Computed values

r²SCAN+DMFT at 600 K with a U on the anions, paramagnetic, at long wavelengths gives tetragonal NiTaO₄ [No. 109] (double counting: following, bands: r2scan, kelvin: 600, wavelength: 633) a long-wave refractive index by DMFT of 3.45.